Relaxed structures from a DFT study of Cu on Ga's site near the interface of amorphous Al2O3 on amorphous InGaZnO4

They can include metastable forms and reference structures, such as a clean host or a free molecule. Learned potentials proposed many of the starting structures, and made any amorphous part.

A periodic cell (Al52CuGa19In20O158Zn20, charge -1, net moment 1 μB), relaxed in r2SCAN:
270
Lattice="11 0 0 0 11 0 0 0 25.6374" pbc="T T T"
O 0.255 9.924 0.206
O 7.558 9.487 0.279
O 5.579 7.172 0.45
Cu 8.371 3.578 0.519
In 2.554 3.954 0.471
Zn 6.954 0.303 0.653
Zn 3.562 0.587 0.657
Ga 5.665 5.297 0.997
In 3.524 7.52 1.085
O 1.362 7.749 1.133
In 9.413 9.095 1.072
O 5.819 3.277 1.173
O 9.03 5.193 1.219
In 10.934 6.132 1.194
O 3.809 5.396 1.311
O 3.081 2.227 1.643
Zn 0.025 2.9 1.648
O 3.338 9.845 1.574
O 0.504 0.927 1.739
O 9.196 2.438 1.799
Zn 1.451 9.747 1.815
O 0.966 4.474 2.201
O 5.848 0.319 2.364
O 9.627 7.543 2.548
O 8.8 10.582 2.497
Ga 5.806 2.155 2.56
O 6.369 5.629 2.812
Ga 10.352 0.373 3.049
Zn 8.428 5.791 2.976
O 4.298 7.731 3.067
Ga 2.843 2.048 3.434
O 0.387 9.757 3.491
In 4.273 9.913 3.463
Zn 8.867 2.895 3.608
O 1.05 6.737 3.712
O 7.138 2.137 3.853
O 4.593 2.717 3.88
Zn 4.987 4.723 3.922
Ga 1.356 4.895 3.981
Ga 10.734 8.012 3.962
In 7.37 10.942 4.129
O 2.916 0.386 4.163
O 9.36 4.571 4.328
Zn 2.872 7.153 4.261
In 6.019 7.345 4.291
O 1.66 3.03 4.401
O 10.144 1.461 4.526
O 6.012 9.41 4.463
O 3.218 5.226 4.565
O 7.906 6.913 5.016
Zn 1.59 10.217 5.015
O 2.952 8.86 5.123
Ga 5.727 2.454 5.481
O 6.157 4.276 5.519
O 8.731 10.078 5.506
Zn 0.125 2.984 5.681
O 10.637 8.138 5.769
O 6.588 0.919 5.95
O 0.864 4.933 5.912
In 8.249 5.022 5.992
O 5.056 6.863 6.136
In 2.804 4.057 6.373
In 9.777 0.549 6.485
O 4.157 2.346 6.589
In 8.652 8.252 6.594
Zn 0.275 6.556 6.731
O 0.833 10.759 6.732
In 3.862 8.323 6.932
O 9.731 2.633 7.047
Zn 2.739 0.955 7.099
O 1.5 2.541 7.19
O 4.134 10.425 7.311
Zn 5.629 5.42 7.373
O 9.392 6.323 7.409
O 1.736 7.705 7.615
In 6.352 10.836 7.666
O 7.405 4.438 7.812
O 7.037 8.828 7.82
Ga 0.814 9.316 7.905
O 3.993 4.526 8.032
O 8.436 0.422 8.143
In 8.083 2.557 8.509
Ga 4.414 2.732 8.553
O 10.118 9.064 8.637
O 6.075 1.885 8.658
In 0.25 3.051 8.817
Zn 8.524 5.519 9.041
O 4.182 8.349 9.045
O 3.321 1.192 9.138
Ga 3.868 10.249 9.216
O 5.923 6.132 9.271
O 1.949 9.786 9.361
O 10.948 1.126 9.577
O 9.425 3.807 9.643
Zn 2.264 7.625 9.581
In 6.292 8.164 9.671
O 5.686 10.405 9.812
O 1.724 3.897 9.999
In 9.36 10.911 9.976
Ga 9.992 7.901 10.14
Zn 1.644 0.527 10.164
O 8.324 7.071 10.238
O 4.558 3.429 10.38
Ga 4.705 5.294 10.353
O 0.501 6.932 10.372
Zn 6.108 1.27 10.564
O 8.066 1.481 10.595
O 3.214 6.429 10.766
Ga 2.903 3.001 11.19
O 9.779 9.371 11.309
In 1.258 5.348 11.58
O 2.196 1.407 11.744
In 9.19 2.825 11.714
O 3.387 9.374 11.855
O 5.454 5.937 12.021
Zn 7.537 6.272 11.978
Ga 4.236 7.523 11.988
O 5.904 8.498 11.953
O 10.966 3.696 12.162
O 5.231 1.235 12.252
O 8.147 4.527 12.394
Zn 5.007 10.34 12.406
O 2.876 4.251 12.513
O 10.161 1.121 12.818
Ga 0.986 1.284 13.121
Ga 9.817 8.923 13.105
O 8.312 7.748 13.203
O 0.57 8.263 13.419
Ga 2.302 9.129 13.359
Zn 4.36 4.917 13.459
O 3.288 7.346 13.522
O 0.622 5.591 13.643
Ga 5.941 2.05 13.705
O 7.802 2.192 13.787
Ga 6.705 8.438 13.771
Al 0.031 3.984 13.912
O 5.892 3.855 14.007
O 1.54 10.758 13.973
Al 7.777 4.066 14.059
O 6.266 10.198 14.055
O 1.053 2.626 14.351
O 9.512 9.922 14.59
Al 0.675 6.964 14.652
In 9.316 1.055 14.813
O 9.498 3.849 14.826
O 7.484 5.582 15.028
O 3.135 9.23 15.116
O 5.761 7.611 15.218
O 5.331 1.454 15.388
O 4.162 5.702 15.373
Al 3.674 7.51 15.351
O 10.221 7.218 15.596
O 2.002 6.769 15.74
Al 1.978 10.426 15.731
Al 6.197 10.928 15.668
Al 5.861 5.675 15.849
O 3.097 3.424 15.887
Al 1.426 2.545 16.124
Al 8.659 6.476 16.059
Al 9.852 8.958 16.053
O 7.842 0.272 16.222
Al 2.506 5.079 16.163
O 2.262 1.018 16.326
O 10.563 1.879 16.422
O 0.725 4.28 16.373
O 8.21 8.235 16.357
O 0.476 9.638 16.414
Al 4.604 2.741 16.46
Al 9.866 3.576 16.673
O 5.774 4.079 16.79
O 5.54 9.749 16.774
Al 6.528 8.224 16.933
O 8.101 2.757 17.178
O 8.93 5.116 17.179
O 4.002 7.674 17.32
O 6.673 6.389 17.367
Al 7.324 4.256 17.623
O 2.717 10.145 17.661
Al 7.901 1.121 17.78
O 2.622 5.261 17.928
Al 4.213 9.336 17.861
O 4.289 1.903 17.963
O 1.544 2.555 18.119
Al 1.001 9.549 18.141
Al 2.625 1.038 18.191
O 10.28 3.473 18.522
Al 1.152 4.334 18.523
Al 2.858 6.903 18.469
O 6.487 0.525 18.648
O 1.431 7.914 18.622
O 10.216 9.058 18.611
O 9.336 0.782 18.745
Al 10.889 1.787 18.701
O 6.786 8.507 18.698
O 0.87 0.202 18.847
O 0.091 5.731 18.848
Al 7.214 6.809 19.135
O 7.52 4.631 19.33
Al 9.462 5.003 19.253
Al 10.704 7.399 19.289
O 8.94 6.792 19.356
Al 5.097 1.44 19.508
O 4.569 9.433 19.584
Al 9.468 10.278 19.669
Al 6.35 9.92 19.811
O 3.325 0.828 19.931
O 3.56 6.741 20.093
O 1.855 4.279 20.307
O 6.025 6.308 20.338
O 0.417 1.914 20.495
O 5.963 2.762 20.45
O 7.979 10.163 20.51
Al 0.951 0.201 20.742
Al 6.197 4.549 20.742
O 1.97 9.726 20.789
O 5.6 0.322 20.915
O 9.817 4.671 20.983
O 0.095 7.438 21.015
Al 3.714 10.316 20.974
Al 2.944 5.438 21.091
O 10.405 10.39 21.113
Al 4.973 7.505 21.168
Al 1.303 3.04 21.444
O 6.252 8.738 21.468
O 4.375 4.524 21.654
Al 6.603 1.618 21.802
Al 1.627 8.186 21.76
Al 0.091 5.775 21.865
O 3.608 8.502 21.989
Al 7.602 9.633 22.148
O 8.234 2.306 22.204
O 1.883 6.351 22.176
O 7.183 4.841 22.267
O 2.678 2.412 22.433
Al 8.84 4.15 22.37
O 0.996 0.42 22.557
O 0.615 4.079 22.662
O 3.864 10.96 22.783
Al 4.126 3.286 22.885
Al 10.587 10.243 22.896
O 7.011 0.099 23.036
O 5.088 6.741 23.006
O 9.051 9.081 23.025
O 5.599 2.33 23.129
O 9.811 5.964 23.114
Al 2.458 0.857 23.3
O 0.739 8.84 23.282
Al 6.491 5.821 23.583
Al 4.116 8.106 23.619
Al 5.359 10.952 23.745
Al 9.253 7.457 23.779
Al 8.727 1.785 23.863
O 9.379 3.512 24.018
O 9.991 0.552 24.193
O 7.527 7.178 24.171
Al 0.081 3.975 24.311
O 5.356 9.225 24.274
O 3.984 3.432 24.643
O 2.815 8.035 24.754
O 6.371 4.667 24.924
O 2.143 0.566 24.97
Al 5.748 2.769 25.006
Al 1.012 8.386 25.015
O 7.543 1.996 25.21
O 0.972 5.178 25.235
Al 6.552 8.282 25.183
O 5.225 0.88 25.267
O 10.221 7.659 25.262
O 0.562 2.608 25.351
Al 0.433 0.768 25.483

A periodic cell (Al52CuGa19In20O158Zn20, charge -2), relaxed in r2SCAN:
270
Lattice="11 0 0 0 11 0 0 0 25.6374" pbc="T T T"
O 0.253 9.972 0.146
O 7.586 9.487 0.264
O 5.6 7.182 0.449
In 2.533 3.939 0.485
Cu 8.3 3.528 0.584
Zn 6.958 0.294 0.657
Zn 3.573 0.585 0.651
Ga 5.655 5.297 0.968
In 3.542 7.557 1.08
O 1.4 7.835 1.143
In 9.446 9.127 1.109
O 5.857 3.285 1.156
O 3.81 5.413 1.291
In 0.048 6.213 1.255
O 9.319 4.958 1.35
Zn 10.719 3.273 1.518
O 3.196 2.236 1.646
O 3.345 9.856 1.57
O 0.668 0.869 1.74
Zn 1.431 9.914 1.836
O 9.331 2.143 2.07
O 1.068 4.479 2.194
O 5.837 0.321 2.358
Ga 5.731 2.156 2.54
O 9.607 7.509 2.55
O 8.796 10.536 2.541
O 6.407 5.64 2.786
Ga 10.248 0.65 2.888
Zn 8.463 5.758 2.942
O 4.302 7.738 3.072
Ga 2.8 2.043 3.404
O 0.341 9.756 3.477
In 4.255 9.925 3.47
Zn 8.806 2.898 3.737
O 1.015 6.731 3.684
O 7.074 2.145 3.849
O 4.561 2.745 3.885
Zn 4.99 4.743 3.902
Ga 1.379 4.895 3.984
Ga 10.719 8.05 3.956
In 7.368 10.938 4.132
O 2.912 0.404 4.186
Zn 2.836 7.18 4.228
In 6.024 7.358 4.291
O 1.685 3.043 4.425
O 9.346 4.581 4.361
O 5.987 9.426 4.483
O 10.165 1.459 4.599
O 3.226 5.261 4.572
Zn 1.522 10.233 4.954
O 7.891 6.937 5.055
O 2.914 8.874 5.118
Ga 5.725 2.464 5.455
O 6.146 4.295 5.516
O 8.676 10.072 5.56
Zn 0.125 2.968 5.678
O 10.631 8.135 5.778
O 0.866 4.93 5.912
O 6.611 0.949 5.963
In 8.226 5.054 6.008
O 5.068 6.881 6.146
In 2.808 4.047 6.358
In 9.784 0.533 6.485
O 4.165 2.343 6.588
In 8.65 8.253 6.618
Zn 0.267 6.546 6.72
O 0.849 10.756 6.734
In 3.844 8.328 6.911
Zn 2.737 0.942 7.055
O 9.747 2.634 7.092
O 1.509 2.536 7.192
O 4.149 10.425 7.303
Zn 5.614 5.424 7.366
O 9.391 6.324 7.435
O 1.733 7.689 7.616
In 6.361 10.834 7.654
O 7.388 4.436 7.82
O 7.043 8.837 7.856
Ga 0.814 9.302 7.883
O 3.988 4.521 8.037
O 8.439 0.422 8.153
In 8.077 2.553 8.501
Ga 4.408 2.719 8.539
O 10.122 9.062 8.64
O 6.071 1.875 8.665
In 0.238 3.047 8.802
O 4.171 8.348 9.035
O 3.312 1.188 9.13
Zn 8.511 5.511 9.051
Ga 3.862 10.251 9.2
O 5.918 6.13 9.275
O 1.944 9.783 9.352
O 10.931 1.15 9.638
Zn 2.263 7.627 9.576
O 9.41 3.805 9.658
In 6.273 8.163 9.674
O 5.661 10.401 9.842
O 1.712 3.889 9.998
In 9.354 10.903 9.974
Zn 1.64 0.526 10.146
Ga 9.988 7.892 10.132
O 8.32 7.063 10.249
Ga 4.693 5.282 10.335
O 4.551 3.417 10.377
O 0.501 6.933 10.383
Zn 6.099 1.274 10.563
O 8.055 1.467 10.611
O 3.207 6.42 10.763
Ga 2.894 2.989 11.18
O 9.776 9.361 11.309
In 1.255 5.339 11.573
O 2.198 1.393 11.743
In 9.197 2.821 11.692
O 3.381 9.356 11.86
O 5.445 5.922 12.016
Zn 7.53 6.255 11.968
Ga 4.228 7.507 11.987
O 5.897 8.482 11.961
O 10.966 3.688 12.162
O 5.225 1.229 12.257
O 8.144 4.512 12.399
Zn 5.015 10.329 12.365
O 2.868 4.237 12.511
O 10.16 1.123 12.83
Ga 0.987 1.278 13.117
Ga 9.811 8.907 13.097
O 8.308 7.732 13.208
Zn 4.358 4.903 13.447
O 0.568 8.256 13.424
Ga 2.299 9.123 13.359
O 3.285 7.331 13.526
O 0.623 5.58 13.645
Ga 5.937 2.039 13.708
O 7.793 2.182 13.809
Ga 6.701 8.43 13.767
Al 0.029 3.973 13.908
O 5.886 3.845 14.015
O 1.533 10.749 13.977
Al 7.777 4.05 14.061
O 6.271 10.19 14.052
O 1.053 2.619 14.352
Al 0.675 6.953 14.649
O 9.509 9.912 14.581
In 9.316 1.048 14.813
O 9.501 3.843 14.828
O 7.483 5.567 15.03
O 3.125 9.218 15.12
O 5.76 7.598 15.217
Al 3.671 7.498 15.348
O 5.331 1.442 15.393
O 4.161 5.689 15.373
O 10.221 7.206 15.593
O 2 6.758 15.74
Al 1.967 10.414 15.734
Al 6.202 10.918 15.664
Al 5.859 5.659 15.847
O 3.095 3.412 15.888
Al 9.847 8.947 16.038
Al 1.421 2.536 16.125
Al 8.659 6.463 16.056
O 7.848 0.257 16.225
Al 2.506 5.068 16.159
O 2.252 1.007 16.327
O 10.562 1.874 16.424
O 0.725 4.272 16.38
O 8.21 8.223 16.353
O 0.462 9.632 16.423
Al 4.604 2.73 16.46
Al 9.866 3.569 16.675
O 5.773 4.067 16.796
O 5.538 9.74 16.765
Al 6.524 8.213 16.925
O 8.102 2.746 17.173
O 8.929 5.107 17.178
O 4.003 7.667 17.311
O 6.673 6.378 17.366
Al 7.327 4.244 17.625
O 2.709 10.133 17.658
Al 7.903 1.111 17.782
O 2.625 5.255 17.922
Al 4.21 9.331 17.852
O 4.28 1.888 17.958
O 1.541 2.55 18.12
Al 2.616 1.027 18.191
Al 0.994 9.542 18.152
O 10.276 3.468 18.529
Al 1.156 4.331 18.521
Al 2.86 6.898 18.461
O 6.486 0.516 18.642
O 1.429 7.902 18.612
O 10.222 9.056 18.641
Al 10.89 1.786 18.711
O 6.792 8.502 18.686
O 9.338 0.782 18.751
O 0.089 5.724 18.848
O 0.868 0.201 18.85
Al 7.216 6.809 19.13
O 7.53 4.603 19.334
Al 9.463 4.999 19.262
Al 10.707 7.392 19.297
O 8.939 6.784 19.356
Al 5.087 1.423 19.499
O 4.57 9.42 19.57
Al 9.476 10.284 19.688
Al 6.352 9.905 19.808
O 3.314 0.811 19.924
O 3.572 6.738 20.077
O 1.866 4.283 20.293
O 6.025 6.292 20.317
O 5.947 2.743 20.439
O 0.422 1.921 20.5
O 7.979 10.167 20.509
Al 6.175 4.533 20.73
Al 0.961 0.203 20.75
O 1.967 9.715 20.777
O 5.577 0.298 20.899
O 9.815 4.684 21.006
O 0.098 7.431 21.017
Al 3.717 10.299 20.976
Al 2.952 5.442 21.081
O 10.408 10.408 21.131
Al 4.982 7.498 21.155
Al 1.321 3.048 21.443
O 6.274 8.719 21.438
O 4.381 4.527 21.644
Al 6.572 1.58 21.801
Al 1.621 8.193 21.766
Al 0.118 5.782 21.894
O 3.63 8.515 21.973
Al 7.611 9.62 22.148
O 8.216 2.239 22.161
O 7.19 4.82 22.234
O 1.915 6.374 22.163
Al 8.788 4.014 22.274
O 2.708 2.409 22.387
O 1.026 0.42 22.554
O 0.683 4.107 22.663
O 3.869 10.953 22.791
Al 4.129 3.297 22.891
Al 10.599 10.269 22.924
O 6.981 0.075 23.013
O 5.107 6.745 22.969
O 9.06 9.086 23.036
O 5.604 2.343 23.117
O 9.969 6.007 23.22
Al 2.48 0.884 23.294
O 0.743 8.848 23.282
Al 6.506 5.817 23.551
Al 4.129 8.097 23.605
Al 9.3 7.475 23.817
Al 5.357 10.924 23.759
Al 8.742 1.804 23.866
O 9.389 3.51 23.895
O 10.008 0.589 24.176
O 7.558 7.156 24.162
Al 0.032 4.104 24.286
O 5.378 9.2 24.263
O 3.955 3.393 24.643
O 2.829 8.057 24.738
O 6.276 4.678 24.867
O 2.153 0.682 24.965
Al 5.752 2.771 24.993
Al 1.027 8.438 25.03
O 7.542 1.975 25.191
O 0.998 5.229 25.248
Al 6.586 8.274 25.179
O 5.232 0.869 25.258
O 10.229 7.689 25.319
O 0.472 2.701 25.385
Al 0.457 0.849 25.518

A periodic cell (Al52CuGa19In20O158Zn20), relaxed in r2SCAN:
270
Lattice="11 0 0 0 11 0 0 0 25.6374" pbc="T T T"
Cu 8.06 4.636 0.177
O 0.288 9.92 0.239
O 7.574 9.427 0.251
In 2.652 4.008 0.431
Zn 6.885 0.211 0.576
O 5.736 7.145 0.583
Zn 3.512 0.626 0.665
In 3.658 7.568 1.023
Ga 5.728 5.272 1.071
O 1.478 7.779 1.13
In 9.427 9.086 1.06
O 5.727 3.25 1.161
O 3.871 5.44 1.303
In 0.16 6.174 1.32
O 9.274 4.922 1.548
Zn 0.299 2.904 1.599
O 3.384 9.859 1.557
O 0.216 1.002 1.678
O 2.927 2.237 1.656
O 9.409 3.436 1.772
Zn 1.513 9.692 1.804
O 1.125 4.498 2.246
O 5.866 0.285 2.351
Ga 5.968 2.13 2.53
O 8.861 10.509 2.532
O 9.689 7.469 2.552
O 6.452 5.603 2.901
O 4.368 7.757 3.05
Ga 10.404 0.273 3.138
Zn 8.475 5.897 3.243
In 4.35 9.931 3.433
Ga 2.944 2.075 3.468
O 0.477 9.73 3.495
O 7.42 2.018 3.629
Zn 9.029 2.938 3.66
O 1.11 6.733 3.665
O 4.732 2.667 3.872
Zn 5.084 4.694 3.999
Ga 1.47 4.896 4.022
Ga 10.796 7.994 3.979
O 2.964 0.381 4.123
In 7.425 10.911 4.119
Zn 2.94 7.16 4.21
In 6.039 7.351 4.336
O 10.234 1.481 4.514
O 1.768 3.039 4.473
O 9.465 4.595 4.454
O 6.053 9.411 4.507
O 3.311 5.238 4.593
Zn 1.686 10.224 5.035
O 7.941 6.887 5.057
O 3.006 8.841 5.12
O 8.807 10.101 5.522
Ga 5.666 2.43 5.578
O 6.245 4.19 5.558
Zn 0.161 3.037 5.71
O 10.667 8.114 5.77
O 6.62 0.938 5.894
O 0.933 4.973 5.922
In 8.305 4.976 6.097
O 5.102 6.841 6.174
In 2.824 4.079 6.425
In 9.81 0.594 6.519
O 4.112 2.33 6.615
In 8.706 8.27 6.639
O 0.875 10.769 6.725
Zn 0.302 6.556 6.784
In 3.888 8.313 6.941
O 9.696 2.688 7.021
Zn 2.696 0.952 7.146
O 1.483 2.574 7.228
O 4.16 10.423 7.309
Zn 5.664 5.444 7.447
O 9.429 6.319 7.457
O 1.759 7.705 7.617
In 6.366 10.839 7.635
O 7.05 8.829 7.809
O 7.406 4.461 7.897
Ga 0.832 9.317 7.903
O 8.439 0.436 8.149
O 4.03 4.513 8.063
In 8.082 2.564 8.548
O 6.069 1.879 8.635
Ga 4.407 2.72 8.601
O 10.124 9.05 8.597
In 0.251 3.066 8.856
O 4.193 8.341 9.049
O 3.321 1.178 9.133
Zn 8.555 5.524 9.108
Ga 3.884 10.236 9.215
O 5.922 6.144 9.324
O 1.96 9.778 9.353
O 10.953 1.091 9.482
Zn 2.267 7.608 9.589
O 9.446 3.808 9.676
In 6.306 8.179 9.68
O 5.705 10.401 9.798
O 1.72 3.9 10.033
In 9.351 10.944 10.013
Zn 1.638 0.515 10.139
Ga 10 7.908 10.122
O 8.324 7.094 10.248
O 4.546 3.418 10.416
Ga 4.699 5.286 10.38
O 0.493 6.916 10.359
Zn 6.107 1.249 10.563
O 8.054 1.519 10.588
O 3.204 6.41 10.774
Ga 2.886 2.998 11.233
O 9.779 9.373 11.287
In 1.206 5.326 11.612
O 2.175 1.387 11.717
In 9.183 2.835 11.763
O 3.375 9.359 11.833
O 5.437 5.931 12.05
Zn 7.526 6.285 11.99
Ga 4.223 7.512 11.984
O 5.891 8.491 11.953
O 5.2 1.216 12.236
O 10.966 3.656 12.254
O 8.108 4.53 12.384
Zn 4.979 10.325 12.415
O 2.837 4.237 12.559
O 10.111 1.038 12.74
Ga 0.929 1.237 13.054
Ga 9.797 8.939 13.09
O 8.297 7.758 13.202
Ga 2.28 9.106 13.331
O 0.538 8.262 13.403
Zn 4.351 4.896 13.452
O 3.251 7.343 13.506
O 0.563 5.604 13.631
Ga 5.917 2.022 13.69
O 7.776 2.164 13.732
Ga 6.686 8.433 13.771
O 1.516 10.728 13.928
O 5.87 3.825 14.015
Al 7.742 4.05 14.045
Al 0.065 3.977 14.054
O 6.233 10.185 14.062
O 0.994 2.496 14.335
Al 0.635 6.971 14.642
O 9.482 9.932 14.58
In 9.296 1.061 14.784
O 9.431 3.771 14.818
O 7.463 5.574 15.012
O 3.11 9.219 15.107
O 5.732 7.595 15.21
O 4.125 5.683 15.347
Al 3.64 7.493 15.326
O 5.309 1.439 15.378
O 10.193 7.225 15.599
O 1.967 6.76 15.727
Al 1.939 10.413 15.679
Al 6.169 10.915 15.673
O 3.067 3.39 15.839
Al 5.829 5.668 15.822
Al 8.63 6.476 16.046
Al 9.817 8.965 16.042
Al 1.403 2.504 16.086
O 0.656 4.253 16.071
Al 2.443 5.038 16.082
O 7.817 0.281 16.212
O 2.241 0.983 16.318
O 8.176 8.239 16.338
Al 4.583 2.74 16.43
O 0.444 9.648 16.388
O 10.53 1.856 16.46
Al 9.818 3.558 16.654
O 5.744 4.08 16.775
O 5.511 9.728 16.784
Al 6.506 8.205 16.921
O 8.071 2.767 17.202
O 8.92 5.117 17.166
O 6.662 6.373 17.346
O 3.951 7.637 17.284
Al 7.293 4.279 17.606
O 2.697 10.127 17.684
Al 7.88 1.121 17.77
Al 4.169 9.287 17.836
O 4.271 1.906 17.938
O 2.51 5.201 17.851
O 1.522 2.57 18.064
Al 0.959 9.558 18.109
Al 2.608 1.025 18.16
Al 2.733 6.858 18.347
O 10.291 3.489 18.499
O 6.465 0.494 18.632
Al 10.866 1.776 18.645
Al 1.153 4.292 18.644
O 1.358 7.913 18.561
O 10.175 9.068 18.597
O 6.759 8.478 18.693
O 0.847 0.202 18.829
O 9.304 0.793 18.753
O 0.099 5.713 18.904
Al 7.2 6.766 19.128
O 7.484 4.666 19.318
Al 9.451 5.003 19.256
O 8.929 6.786 19.346
Al 10.68 7.404 19.288
Al 5.082 1.444 19.476
O 4.543 9.289 19.602
Al 9.449 10.286 19.667
Al 6.362 9.923 19.782
O 3.313 0.81 19.887
O 3.462 6.719 19.955
O 1.893 4.243 20.329
O 5.929 6.322 20.282
O 5.967 2.727 20.439
O 0.43 1.927 20.459
O 7.963 10.161 20.515
Al 0.939 0.205 20.727
Al 6.129 4.553 20.723
Al 4.855 7.711 20.735
O 1.979 9.733 20.81
O 5.528 0.271 20.865
O 9.78 4.662 21.003
O 0.085 7.439 21.012
Al 3.709 10.354 20.969
Al 2.963 5.458 21.071
O 10.401 10.385 21.098
O 6.228 8.687 21.421
Al 1.321 3.005 21.47
O 4.381 4.516 21.612
Al 6.568 1.543 21.811
Al 1.615 8.177 21.756
Al 0.1 5.759 21.872
O 3.621 8.393 21.934
Al 7.567 9.569 22.136
O 8.218 2.205 22.224
O 7.182 4.809 22.204
O 1.887 6.343 22.151
Al 8.774 3.981 22.287
O 2.71 2.389 22.433
O 0.972 0.449 22.545
O 0.627 4.062 22.658
O 3.823 10.902 22.778
Al 4.149 3.293 22.875
Al 10.564 10.25 22.881
O 6.907 0.013 22.983
O 9.041 9.066 23.018
O 5.603 2.321 23.111
O 9.982 5.991 23.218
Al 2.443 0.846 23.308
O 5.024 6.541 23.347
O 0.721 8.848 23.285
Al 6.525 5.771 23.55
Al 4.134 7.985 23.558
Al 9.325 7.462 23.797
Al 5.304 10.843 23.753
Al 8.712 1.795 23.95
O 9.321 3.537 23.986
O 7.593 7.111 24.146
O 9.966 0.521 24.197
Al 0.028 4.036 24.294
O 5.356 9.127 24.263
O 4.03 3.427 24.631
O 2.835 8.055 24.719
O 6.455 4.574 24.875
O 2.099 0.569 24.974
Al 5.786 2.676 25
Al 1.053 8.404 25.009
Al 6.584 8.199 25.148
O 5.14 0.818 25.237
O 7.479 1.824 25.207
O 0.502 2.609 25.278
O 0.981 5.16 25.29
O 10.254 7.636 25.331
Al 0.374 0.773 25.447
